## Sr2Au4Zn3Ge (P-4m2)
DFT-r2SCAN results
volume-normalized absorption cross section of a small nanosphere in water (400–700 nm): 19 μm²/μm³
volume-normalized absorption cross section of a small nanosphere in water (700–1350 nm): 3.6 μm²/μm³

## ErRuGa3 (Pm-3m)
DFT-r2SCAN results
volume-normalized absorption cross section of a small nanosphere in water (400–700 nm): 13 μm²/μm³
volume-normalized absorption cross section of a small nanosphere in water (700–1350 nm): 4.7 μm²/μm³